Co3Pd in P-6m2 was studied in PBEsol, where its density of states within about 0.4 eV of the Fermi level equals 0.999 states/eV per atom, its spin polarisation near the Fermi level equals -59.28 % and its largest spin moment on one atom equals 1.729 μB. Zr4Ag4Si3Ge5 in I4mm was studied in r2SCAN, where its density of states within about 0.4 eV of the Fermi level equals 0.377 states/eV per atom and its energy of mixing from ZrAgGe2 and ZrAgSi2 in the P4/nmm structure equals 9.618 meV/atom. Within BEEF-vdW, a lead substitutional on indium (Pb_{In}) (site 3 of 3) in In6Ni in P4/mmm (1-in-24 replacement) is found to have a density of states within about 0.4 eV of the Fermi level of 0.499 states/eV per atom. Within r2SCAN, C2Ge2PbSi3 in Fmm2 is found to have a density of states within about 0.4 eV of the Fermi level of 0.265 states/eV per atom. Al5AsInN5 in P3m1 was studied in HSE06, where its density of states within about 0.4 eV of the Fermi level equals 0.070 states/eV per atom. The neutral hafnium self-interstitial (Hf_{i}) in Hf2Se10TaZr2 in P-3m1 (periodic cell with 45 atoms) was studied in r2SCAN+D3(BJ), where its density of states within about 0.4 eV of the Fermi level equals 0.333 states/eV per atom. Ba3Sr3Ca in P63/m was studied in HSE06, where its density of states within about 0.4 eV of the Fermi level equals 1.219 states/eV per atom. Within BEEF-vdW, KHfTe2 in R3m is found to have a density of states within about 0.4 eV of the Fermi level of 0.504 states/eV per atom. A neutral vacancy on the iridium sublattice (V_{Ir}) (next to 8 Ir and 5 Si) in CoIr3Si2 in Pmc21 (periodic cell with 24 atoms) was studied in HSEsol, where its density of states within about 0.4 eV of the Fermi level equals 0.302 states/eV per atom, its spin polarisation near the Fermi level equals 7.60 %, its net spin moment of the cell equals 7.437 μB and its largest spin moment on one atom equals 2.139 μB. Within TM, CSiV2 in P63/mmc is found to have a density of states within about 0.4 eV of the Fermi level of 0.558 states/eV per atom. Ba3Nb2O7 in I4/mmm was studied in PBEsol, where its density of states within about 0.4 eV of the Fermi level equals 0.239 states/eV per atom. An iridium substitutional on ruthenium (Ir_{Ru}) in BCaNRu in P4/nmm (12.5% Ir doping) was studied in TM, where its density of states within about 0.4 eV of the Fermi level equals 0.489 states/eV per atom. Cu5Pt7 in C2 was studied in r2SCAN, where its density of states within about 0.4 eV of the Fermi level equals 0.855 states/eV per atom. A neutral vacancy on the palladium sublattice (V_{Pd}) (site 3 of 5) in AuPd12Sn3 in P4/mmm (periodic cell with 32 atoms) was studied in r2SCAN, where its density of states within about 0.4 eV of the Fermi level equals 0.639 states/eV per atom. A copper substitutional on manganese (Cu_{Mn}) in FeMnSi2 in Fm-3m (1-in-8 replacement) was studied in PBEsol, where its density of states within about 0.4 eV of the Fermi level equals 0.651 states/eV per atom. Within LDA, the neutral nitrogen interstitial (N_{i}) in In4Ir3Rh in I4/mmm (periodic cell with 32 atoms) is found to have a density of states within about 0.4 eV of the Fermi level of 0.526 states/eV per atom.